Relaxed structures from a DFT study of a Ge dangling bond (backed by two Ge and one O) near the interface of Al2O3 on Ge(001)

They can include metastable forms and reference structures, such as a clean host or a free molecule. Learned potentials proposed many of the starting structures, and made any amorphous part.

A reaction's end (Al52Ge96H4O90), relaxed in r2SCAN:
242
Lattice="11.3521 0 0 0 11.3521 0 0.9681 0.4424 29.8057" pbc="T T T"
O 8.519 8.697 0.088
Ge 7.527 1.371 0.278
Ge 4.372 4.191 0.515
Ge 4.189 10.194 0.5
Ge 1.969 1.993 0.571
Ge 10.527 4.946 0.658
Ge 1.074 6.552 0.786
Ge 7.386 7.444 0.815
Ge 9.883 9.661 0.882
Ge 5.983 2.782 1.756
Ge 0.151 3.065 1.865
Ge 5.6 8.688 1.911
Ge 8.643 0.054 2.006
Ge 3.014 5.677 1.979
Ge 3.105 0.335 2.073
Ge 8.767 5.842 2.084
Ge 0.18 8.417 2.131
Ge 10.142 1.519 3.302
Ge 7.261 4.319 3.286
Ge 1.596 10.091 3.338
Ge 1.645 4.266 3.446
Ge 4.376 7.17 3.377
Ge 7.187 9.998 3.393
Ge 4.622 1.583 3.47
Ge 10.101 7.176 3.636
Ge 8.72 2.942 4.748
Ge 0.191 0.132 4.791
Ge 5.871 5.765 4.756
Ge 3.01 8.646 4.79
Ge 5.922 0.095 4.883
Ge 3.094 2.919 4.864
Ge 0.24 5.712 4.887
Ge 8.641 8.646 4.885
Ge 10.136 4.317 6.246
Ge 4.478 4.387 6.25
Ge 4.458 10.028 6.237
Ge 10.111 10.079 6.24
Ge 1.652 1.495 6.253
Ge 7.346 1.537 6.257
Ge 1.619 7.215 6.254
Ge 7.269 7.168 6.256
Ge 8.75 0.137 7.701
Ge 11.571 2.929 7.663
Ge 5.902 2.958 7.659
Ge 3.064 5.807 7.667
Ge 8.737 5.768 7.652
Ge 5.874 8.62 7.664
Ge 11.531 8.631 7.652
Ge 3.065 11.435 7.673
Ge 4.49 1.521 9.092
Ge 10.179 1.538 9.117
Ge 1.639 4.371 9.084
Ge 7.34 4.357 9.08
Ge 4.474 7.218 9.091
Ge 10.137 7.197 9.103
Ge 1.625 10.034 9.065
Ge 7.312 10.045 9.091
Ge 3.034 2.917 10.507
Ge 8.751 2.951 10.521
Ge 5.932 5.806 10.458
Ge 11.591 5.796 10.532
Ge 3.036 8.627 10.482
Ge 8.726 8.629 10.528
Ge 5.94 11.492 10.536
Ge 11.615 11.473 10.498
Ge 4.509 4.374 11.815
Ge 10.197 4.33 11.946
Ge 4.45 10.06 11.869
Ge 10.175 10.095 11.889
Ge 1.633 1.504 12.005
Ge 7.384 1.547 12.003
Ge 7.296 7.195 11.953
Ge 1.648 7.255 11.964
Ge 5.896 3.034 13.304
Ge 3.13 5.767 13.25
Ge 8.781 5.768 13.324
Ge 5.821 8.657 13.301
Ge 11.585 8.755 13.353
Ge 3.097 11.423 13.395
Ge 8.897 11.504 13.419
Ge 11.507 2.856 13.462
Ge 1.763 4.306 14.643
Ge 7.303 10.081 14.613
Ge 4.619 1.485 14.722
Ge 10.156 7.293 14.682
Ge 7.424 4.301 14.782
Ge 4.44 7.19 14.753
Ge 1.609 10.145 14.926
Ge 10.09 1.612 15.165
Ge 11.733 5.878 15.842
Ge 6.41 0.488 15.999
Ge 6.24 6.051 15.989
Ge 8.535 8.578 16.027
Ge 3.091 2.795 16.106
Ge 2.759 8.354 16.16
Ge 7.909 2.46 16.413
Ge 0.555 0.441 16.582
O 7.453 7.231 16.674
O 1.468 7.059 16.83
H 11.015 5.192 17.017
O 1.757 1.915 17.097
O 6.388 3.131 17.395
O 9.106 9.498 17.369
H 5.87 11.515 17.381
O 3.595 9.114 17.46
O 3.585 3.548 17.645
O 5.765 5.85 17.718
O 8.71 2.314 18.099
O 11.725 10.998 18.1
O 6.492 9.161 18.19
Al 5.258 4.225 18.407
Al 6.615 7.351 18.541
Al 1.845 3.154 18.586
Al 0.998 6.754 18.601
Al 4.798 9.181 18.683
O 1.705 5.092 18.821
Al 7.076 2.429 19.032
O 11.417 3.068 19.006
Al 8.369 9.381 18.991
O 1.292 8.322 19.201
O 5.799 1.298 19.253
O 10.762 6.202 19.351
O 8.153 7.582 19.393
Al 11.721 9.779 19.399
Al 9.879 2.223 19.583
O 5.082 7.684 19.574
O 6.631 3.99 19.717
O 4.382 4.768 19.843
O 10.081 9.165 19.827
O 4.477 10.403 19.919
Al 11.216 4.581 20.073
O 7.733 10.669 20.05
O 2.509 3.013 20.234
Al 6.048 11.295 20.225
Al 2.729 4.932 20.346
Al 9.801 7.443 20.335
O 8.122 1.914 20.422
O 10.271 0.698 20.585
O 1.38 10.7 20.709
O 9.81 3.728 20.751
Al 5.665 4.427 21.141
O 2.989 6.585 21.085
Al 3.124 10.484 21.092
O 1.089 4.989 21.304
Al 4.561 7.501 21.266
Al 8.541 0.321 21.404
Al 11.631 0.439 21.675
Al 8.477 3.096 21.717
O 5.685 6.127 21.701
O 11.199 7.412 21.716
O 8.81 6.996 21.835
Al 2.763 2.378 21.872
Al 1.43 6.651 21.922
O 3.496 0.652 22.025
O 3.548 8.998 22
O 6.312 11.531 21.998
O 4.633 3.278 22.066
O 6.266 8.513 22.125
O 1.005 1.888 22.331
Al 7.104 6.98 22.29
O 7.308 4.227 22.351
O 8.858 1.642 22.674
O 8.521 10.318 22.689
Al 4.96 0.616 23.073
Al 10.084 7.141 23.065
Al 6.798 9.859 23.136
O 11.292 10.886 23.179
O 2.629 3.242 23.484
O 1.754 6.779 23.584
Al 3.898 9.075 23.748
Al 4.347 3.455 23.811
O 5.157 10.388 23.879
Al 0.941 2.705 24.046
O 7.417 6.45 23.963
Al 9.755 10.278 24.008
Al 7.154 4.59 24.109
O 10.446 5.81 24.229
O 10.046 8.481 24.205
O 4.889 1.835 24.338
Al 8.925 1.797 24.431
O 10.368 2.913 24.443
O 4.473 7.611 24.395
O 5.34 4.778 24.529
O 7.418 2.786 24.587
O 2.646 10.048 24.623
Al 1.086 10.919 24.556
Al 0.841 5.955 24.715
O 7.183 9.119 24.86
O 1.384 1.24 25.058
O 9.084 11.524 25.085
O 0.996 4.272 25.157
Al 9.991 4.428 25.386
Al 4.959 6.347 25.426
Al 7.7 7.467 25.385
O 11.339 10.05 25.634
O 8.22 4.752 25.677
Al 10.775 8.27 25.955
Al 5.261 1.509 26.087
O 12.086 6.992 26.153
O 6.643 0.416 26.274
Al 7.397 3.266 26.332
Al 6.531 10.011 26.299
Al 3.326 10.185 26.32
O 9.107 7.62 26.422
O 3.801 0.604 26.469
O 6.39 6.876 26.474
Al 2.211 1.47 26.732
O 2.887 3.128 26.655
O 3.845 5.929 26.746
O 8.716 2.222 26.775
O 5.754 3.02 26.855
Al 1.034 3.896 26.93
O 2.823 8.545 26.942
O 10.583 4.128 27.025
O 4.954 9.617 26.954
Al 8.35 0.419 27.177
Al 2.199 6.858 27.274
O 1.793 10.977 27.265
O 7.957 9.92 27.403
Al 11.335 10.562 27.443
O 12.074 2.225 27.479
Al 3.577 4.371 27.634
O 10.122 0.438 27.668
Al 10.292 2.341 27.719
O 10.755 8.903 27.683
O 1.878 5.12 27.894
Al 9.03 8.624 27.965
Al 6.437 6.798 28.27
Al 4.024 8.59 28.297
O 7.678 0.9 28.867
O 6.121 5.19 28.865
O 8.049 7.372 28.892
O 2.594 7.442 28.974
Al 2.228 11.024 29.004
O 2.696 1.326 29.05
H 10.954 5.152 29.067
O 5.353 7.849 29.07
H 6.002 11.229 29.186
O 9.808 2.741 29.396
O 3.937 3.743 29.414
O 3.597 9.985 29.443
O 11.915 10.645 29.357

A reaction's end (Al52Ge96H4O90), relaxed in r2SCAN:
242
Lattice="11.3521 0 0 0 11.3521 0 0.9681 0.4424 29.8057" pbc="T T T"
O 8.501 8.713 0.079
Ge 4.306 10.338 0.237
Ge 7.544 1.434 0.396
Ge 4.361 4.21 0.514
Ge 1.99 1.972 0.605
Ge 10.52 4.951 0.687
Ge 1.065 6.558 0.803
Ge 7.339 7.481 0.833
Ge 9.879 9.65 0.878
Ge 5.939 2.812 1.806
Ge 0.161 3.062 1.873
Ge 5.533 8.762 1.873
Ge 3.163 0.259 2.03
Ge 3.016 5.694 1.992
Ge 8.657 11.38 2.047
Ge 8.745 5.869 2.079
Ge 0.179 8.424 2.145
Ge 10.149 1.529 3.317
Ge 7.269 4.335 3.303
Ge 1.605 10.104 3.33
Ge 4.402 7.189 3.37
Ge 7.162 9.97 3.398
Ge 4.582 1.554 3.48
Ge 1.647 4.271 3.452
Ge 10.092 7.179 3.641
Ge 0.189 0.122 4.795
Ge 8.716 2.941 4.759
Ge 5.859 5.764 4.765
Ge 3.009 8.642 4.782
Ge 5.92 0.093 4.885
Ge 3.089 2.921 4.872
Ge 0.238 5.717 4.889
Ge 8.64 8.652 4.894
Ge 10.136 4.32 6.249
Ge 4.452 10.025 6.235
Ge 1.645 1.493 6.254
Ge 7.338 1.533 6.263
Ge 4.474 4.383 6.26
Ge 1.62 7.219 6.254
Ge 7.265 7.168 6.258
Ge 10.108 10.079 6.251
Ge 8.744 0.136 7.706
Ge 11.567 2.927 7.666
Ge 5.898 2.954 7.666
Ge 3.059 5.808 7.67
Ge 8.734 5.768 7.655
Ge 5.869 8.618 7.664
Ge 11.531 8.629 7.656
Ge 3.061 11.433 7.673
Ge 4.485 1.516 9.095
Ge 10.174 1.536 9.12
Ge 1.636 4.37 9.086
Ge 7.338 4.354 9.082
Ge 4.47 7.217 9.092
Ge 10.135 7.195 9.105
Ge 1.623 10.032 9.068
Ge 7.306 10.042 9.093
Ge 3.03 2.915 10.508
Ge 8.748 2.95 10.523
Ge 5.929 5.805 10.457
Ge 11.588 5.794 10.534
Ge 3.034 8.627 10.485
Ge 8.722 8.626 10.529
Ge 5.934 11.487 10.539
Ge 11.612 11.471 10.499
Ge 4.506 4.373 11.813
Ge 10.194 4.327 11.948
Ge 4.446 10.058 11.873
Ge 10.172 10.093 11.889
Ge 1.629 1.502 12.006
Ge 7.38 1.544 12.002
Ge 7.293 7.192 11.952
Ge 1.645 7.254 11.964
Ge 3.128 5.764 13.248
Ge 5.893 3.033 13.302
Ge 8.778 5.764 13.323
Ge 5.82 8.654 13.301
Ge 11.583 8.754 13.353
Ge 3.093 11.422 13.396
Ge 8.894 11.501 13.418
Ge 11.504 2.854 13.463
Ge 1.762 4.303 14.642
Ge 7.302 10.077 14.612
Ge 4.618 1.482 14.72
Ge 10.155 7.289 14.68
Ge 7.421 4.298 14.779
Ge 4.439 7.186 14.751
Ge 1.607 10.142 14.926
Ge 10.089 1.605 15.163
Ge 11.733 5.876 15.84
Ge 6.409 0.486 15.997
Ge 6.239 6.048 15.985
Ge 8.536 8.574 16.025
Ge 3.09 2.792 16.102
Ge 2.762 8.353 16.157
Ge 7.914 2.454 16.405
Ge 0.555 0.437 16.581
O 7.448 7.231 16.674
O 1.469 7.057 16.829
H 11.019 5.191 17.018
O 1.759 1.909 17.096
O 6.389 3.123 17.394
O 9.108 9.492 17.369
H 5.867 11.512 17.377
O 3.596 9.11 17.462
O 3.585 3.543 17.644
O 5.764 5.845 17.717
O 8.712 2.309 18.095
O 11.724 10.997 18.103
O 6.497 9.16 18.196
Al 5.26 4.219 18.402
Al 6.617 7.346 18.535
Al 1.851 3.147 18.581
Al 0.999 6.752 18.596
Al 4.801 9.177 18.681
O 1.703 5.088 18.82
Al 7.076 2.421 19.025
O 11.422 3.062 19.002
Al 8.366 9.375 18.986
O 1.292 8.318 19.205
O 5.799 1.291 19.257
O 10.764 6.199 19.348
O 8.154 7.576 19.391
Al 11.721 9.775 19.397
Al 9.883 2.219 19.571
O 5.084 7.679 19.571
O 6.634 3.982 19.717
O 4.384 4.763 19.84
O 10.081 9.163 19.827
O 4.479 10.395 19.923
Al 11.221 4.577 20.064
O 7.736 10.662 20.055
O 2.511 3.01 20.233
Al 6.05 11.288 20.228
Al 2.73 4.929 20.341
Al 9.802 7.44 20.328
O 8.124 1.905 20.413
O 10.277 0.696 20.582
O 9.811 3.725 20.739
O 1.381 10.694 20.712
Al 5.664 4.424 21.136
O 2.991 6.581 21.08
Al 3.125 10.477 21.093
O 1.089 4.986 21.303
Al 4.561 7.497 21.262
Al 8.553 11.668 21.393
Al 11.639 0.44 21.672
Al 8.474 3.097 21.697
O 5.684 6.124 21.701
O 11.201 7.411 21.713
O 8.812 6.991 21.829
Al 2.771 2.377 21.869
Al 1.431 6.649 21.916
O 3.496 0.647 22.025
O 3.549 8.991 22.005
O 6.31 11.517 22.003
O 4.635 3.275 22.065
O 6.27 8.51 22.121
O 1.012 1.887 22.332
O 7.31 4.227 22.342
Al 7.106 6.977 22.283
O 8.865 1.642 22.659
O 8.527 10.325 22.697
Al 4.956 0.604 23.074
Al 10.085 7.134 23.057
Al 6.796 9.857 23.131
O 11.296 10.895 23.184
O 2.635 3.242 23.486
O 1.759 6.778 23.578
Al 4.352 3.452 23.811
Al 3.894 9.065 23.756
O 5.154 10.377 23.884
Al 0.952 2.704 24.045
O 7.423 6.447 23.956
Al 9.772 10.263 23.998
Al 7.154 4.593 24.098
O 10.451 5.807 24.221
O 10.048 8.473 24.201
O 4.89 1.828 24.335
Al 8.933 1.821 24.401
O 10.377 2.915 24.428
O 4.471 7.603 24.404
O 5.342 4.771 24.537
O 7.419 2.785 24.565
O 2.645 10.045 24.632
Al 1.091 10.923 24.565
Al 0.847 5.955 24.709
O 7.186 9.109 24.856
O 1.389 1.244 25.065
O 9.084 11.531 25.078
O 0.992 4.273 25.159
Al 9.999 4.429 25.375
Al 4.948 6.339 25.441
Al 7.698 7.455 25.385
O 11.323 10.052 25.628
O 8.225 4.744 25.664
Al 10.77 8.262 25.954
Al 5.27 1.491 26.076
O 12.081 6.991 26.145
O 6.658 0.392 26.234
Al 7.407 3.257 26.313
Al 6.518 9.986 26.295
Al 3.324 10.181 26.333
O 9.104 7.615 26.423
O 3.807 0.602 26.477
O 6.389 6.864 26.474
Al 2.215 1.474 26.75
O 8.732 2.199 26.72
O 2.881 3.134 26.672
O 3.832 5.923 26.76
O 5.79 2.975 26.862
Al 1.02 3.896 26.933
O 2.817 8.541 26.942
Al 8.454 11.715 26.92
O 10.568 4.118 27.018
O 4.952 9.607 26.96
Al 2.182 6.865 27.281
O 1.791 10.98 27.262
O 7.985 9.934 27.365
O 12.063 2.224 27.477
Al 11.349 10.548 27.452
O 10.128 0.428 27.631
Al 10.285 2.331 27.702
Al 3.533 4.385 27.666
O 10.759 8.893 27.68
O 1.847 5.129 27.898
Al 9.032 8.62 27.974
Al 6.431 6.785 28.273
Al 3.997 8.586 28.322
O 7.733 0.956 28.825
O 6.151 5.17 28.871
O 8.027 7.395 28.895
O 2.558 7.452 28.981
Al 2.223 11.034 29.011
H 6.901 0.482 29.056
O 2.667 1.344 29.052
H 10.956 5.153 29.093
O 5.316 7.802 29.064
O 11.902 10.652 29.348
O 9.756 2.733 29.362
O 3.928 3.754 29.421
O 3.588 10.005 29.413

A reaction's end (Al52Ge96H4O90), relaxed in HSE06:
242
Lattice="11.3521 0 0 0 11.3521 0 0.9681 0.4424 29.8057" pbc="T T T"
O 8.542 8.729 0.084
Ge 5.126 10.518 0.107
Ge 4.406 4.225 0.494
Ge 7.513 1.438 0.648
Ge 2.14 1.952 0.63
Ge 10.629 4.893 0.77
Ge 1.106 6.571 0.808
Ge 7.453 7.469 0.864
Ge 9.876 9.691 0.891
Ge 3.511 0.268 1.906
Ge 5.989 2.92 1.919
Ge 0.343 3.052 1.958
Ge 3.114 5.769 1.962
Ge 5.835 8.89 1.978
Ge 8.864 5.874 2.113
Ge 0.263 8.494 2.11
Ge 8.79 0.086 2.183
Ge 1.795 10.178 3.233
Ge 4.517 7.295 3.333
Ge 10.302 1.575 3.398
Ge 7.354 4.414 3.368
Ge 4.653 1.615 3.542
Ge 1.79 4.347 3.486
Ge 10.206 7.24 3.644
Ge 7.367 10.017 3.555
Ge 0.376 0.153 4.792
Ge 8.813 2.989 4.792
Ge 5.952 5.867 4.784
Ge 3.104 8.703 4.764
Ge 6.018 0.152 4.929
Ge 3.19 2.987 4.931
Ge 0.343 5.772 4.895
Ge 8.805 8.677 4.994
Ge 4.541 10.07 6.249
Ge 1.752 1.546 6.293
Ge 7.441 1.583 6.298
Ge 10.234 4.376 6.263
Ge 4.585 4.457 6.284
Ge 7.366 7.217 6.306
Ge 1.726 7.274 6.255
Ge 10.281 10.129 6.28
Ge 3.161 0.122 7.699
Ge 8.86 0.173 7.713
Ge 0.296 2.969 7.683
Ge 5.996 3.009 7.688
Ge 8.823 5.8 7.683
Ge 3.149 5.86 7.684
Ge 0.3 8.665 7.689
Ge 5.953 8.668 7.687
Ge 4.577 1.563 9.11
Ge 10.257 1.581 9.141
Ge 1.719 4.414 9.094
Ge 7.427 4.393 9.112
Ge 10.223 7.235 9.118
Ge 4.551 7.263 9.113
Ge 1.724 10.073 9.095
Ge 7.4 10.087 9.1
Ge 6.02 0.174 10.548
Ge 3.102 2.949 10.515
Ge 8.818 2.977 10.548
Ge 6.002 5.839 10.47
Ge 11.66 5.824 10.545
Ge 3.112 8.659 10.511
Ge 8.794 8.655 10.536
Ge 11.691 11.505 10.506
Ge 4.572 4.405 11.82
Ge 4.523 10.093 11.881
Ge 10.241 10.125 11.883
Ge 1.698 1.534 12.012
Ge 7.447 1.572 12.023
Ge 10.264 4.357 11.959
Ge 7.359 7.222 11.964
Ge 1.706 7.283 11.978
Ge 5.94 3.051 13.31
Ge 3.18 5.783 13.254
Ge 8.835 5.786 13.331
Ge 5.875 8.675 13.308
Ge 11.629 8.778 13.356
Ge 3.15 11.443 13.396
Ge 8.963 11.521 13.416
Ge 11.556 2.869 13.463
Ge 1.804 4.319 14.639
Ge 7.364 10.1 14.598
Ge 4.653 1.507 14.727
Ge 10.192 7.319 14.688
Ge 7.453 4.331 14.78
Ge 4.475 7.212 14.753
Ge 1.654 10.16 14.918
Ge 10.13 1.626 15.155
Ge 11.773 5.897 15.828
Ge 6.46 0.508 15.969
Ge 6.258 6.063 15.992
Ge 8.551 8.581 16.034
Ge 3.101 2.795 16.105
Ge 2.78 8.36 16.157
Ge 7.934 2.485 16.372
Ge 0.574 0.434 16.561
O 7.452 7.252 16.672
O 1.505 7.065 16.822
H 11.051 5.219 17.009
O 1.763 1.908 17.081
O 6.367 3.139 17.379
O 9.091 9.495 17.387
H 5.961 11.511 17.359
O 3.584 9.116 17.472
O 3.57 3.546 17.646
O 5.78 5.845 17.72
O 8.695 2.332 18.054
O 11.71 10.981 18.07
O 6.472 9.152 18.208
Al 5.243 4.219 18.395
Al 6.597 7.347 18.538
Al 1.831 3.14 18.564
Al 0.976 6.746 18.579
Al 4.78 9.169 18.689
O 1.672 5.079 18.803
Al 7.034 2.399 18.969
O 11.399 3.051 18.976
Al 8.341 9.36 18.989
O 5.776 1.253 19.212
O 1.248 8.308 19.19
O 10.737 6.194 19.325
O 8.133 7.566 19.387
Al 11.685 9.766 19.367
Al 9.851 2.217 19.528
O 5.056 7.669 19.571
O 6.59 3.932 19.737
O 4.353 4.766 19.825
O 10.054 9.152 19.835
O 4.447 10.382 19.927
Al 11.186 4.567 20.022
O 7.7 10.64 20.054
O 2.48 3.002 20.218
Al 6.017 11.276 20.215
O 8.097 1.873 20.337
Al 2.693 4.913 20.322
Al 9.773 7.423 20.321
O 10.251 0.691 20.544
O 9.751 3.727 20.672
O 1.347 10.681 20.688
Al 5.604 4.411 21.132
O 2.937 6.561 21.076
Al 3.085 10.46 21.08
Al 4.509 7.475 21.25
O 1.045 4.951 21.273
Al 8.539 11.656 21.34
Al 11.606 0.426 21.633
Al 8.384 3.109 21.591
O 5.633 6.109 21.698
O 11.143 7.357 21.716
O 8.753 6.962 21.812
Al 2.715 2.375 21.859
Al 1.375 6.598 21.912
O 3.432 0.637 22.009
O 3.502 8.971 21.994
O 6.239 11.496 21.993
O 4.554 3.28 22.058
O 6.225 8.491 22.121
O 0.955 1.879 22.305
O 7.246 4.199 22.338
Al 7.053 6.959 22.282
O 8.794 1.662 22.564
O 8.478 10.33 22.674
Al 10.013 7.083 23.046
Al 4.885 0.58 23.056
Al 6.741 9.857 23.101
O 11.243 10.873 23.135
O 2.563 3.229 23.484
O 1.688 6.691 23.575
Al 3.847 9.04 23.745
Al 4.284 3.438 23.802
O 5.092 10.359 23.869
Al 0.876 2.683 24.016
O 7.373 6.419 23.952
Al 9.733 10.233 23.96
Al 7.095 4.563 24.096
O 10.362 5.764 24.218
O 9.972 8.436 24.171
O 4.812 1.807 24.31
Al 8.852 1.815 24.277
O 10.286 2.874 24.409
O 4.412 7.577 24.4
O 5.285 4.749 24.526
Al 1.021 10.891 24.524
O 7.36 2.739 24.566
O 2.57 10.014 24.604
Al 12.105 5.904 24.705
O 7.118 9.102 24.837
O 1.303 1.215 25.008
O 9.012 11.548 24.993
O 0.865 4.221 25.164
Al 9.922 4.374 25.376
Al 4.885 6.314 25.441
Al 7.62 7.449 25.368
O 11.206 10.041 25.562
O 8.148 4.686 25.66
Al 10.68 8.227 25.923
Al 5.171 1.456 26.05
O 11.982 6.953 26.126
O 6.563 11.707 26.191
Al 7.303 3.215 26.319
Al 6.41 9.953 26.271
Al 3.216 10.145 26.316
O 3.703 0.571 26.449
O 9.015 7.615 26.412
O 6.326 6.859 26.471
Al 2.103 1.447 26.666
O 2.762 3.096 26.663
O 3.755 5.877 26.741
Al 8.386 11.662 26.739
O 5.665 2.95 26.816
O 8.519 2.129 26.896
Al 0.904 3.829 26.944
O 2.715 8.49 26.888
O 4.844 9.571 26.919
O 10.45 4.03 27.027
O 1.667 10.981 27.195
Al 2.091 6.817 27.256
O 7.901 9.942 27.329
Al 11.237 10.538 27.4
O 11.948 2.147 27.46
Al 3.437 4.346 27.647
O 10.687 8.881 27.629
O 9.986 11.727 27.565
Al 10.146 2.262 27.751
O 1.751 5.086 27.861
Al 8.966 8.64 27.956
Al 3.911 8.51 28.249
Al 6.415 6.797 28.283
O 6.252 5.177 28.891
O 2.517 7.39 28.941
O 7.993 7.456 28.928
Al 2.047 11.121 28.941
O 5.237 7.775 29.016
O 2.608 1.361 29.112
H 11.018 5.059 29.201
O 3.334 9.967 29.249
O 11.764 10.707 29.282
O 9.661 2.609 29.417
O 3.951 3.783 29.389
H 4.176 10.467 29.4
O 7.41 0.779 29.554
